DFT results

WMoSe2Te2 (P-6m2), +0.75% biaxial strain in the (0001) plane by LDA => calculated minimum direct band gap 0.303 eV
bismuth oxide (R-3c) by r²SCAN => calculated minimum direct band gap 3.038 eV; vs measured: Bi2O3 (β, tetragonal, P-421c): band gap = 2.58 eV
PbZrO3 (I4/m) by LDA => calculated minimum direct band gap 2.326 eV
SnSiSe₄ (C2) by GLLB-SC => calculated minimum direct band gap 2.029 eV